LuBiO4 (No. 14) by r2SCAN+D3(BJ) (remark: doubtful) => static k value 24
BaBi2HfO6 (No. 146) by PBEsol => static k value 36
AgHS (No. 26) by PBEsol (remark: doubtful) => static k value 10
K2CdSiSe4 (No. 121) by PBEsol => static k value 8
2H-CuGaO2, -1% uniaxial strain along [0001] by PBEsol => static k value 10
α-La2WO6, -2.25% biaxial strain in the (001) plane by r2SCAN => static k value 21
ordered Mg0.5Cd0.5BeS2 (No. 156) by PBEsol => static k value 8
HgBeS2 (No. 160) by PBEsol (remark: doubtful) => static k value 14